| Formula | Space group | Functional | Formation energy [eV per atom] |
|---|---|---|---|
| Rb₂MnU₃O₁₁ | No. 167 | r²SCAN+U | -2.96 |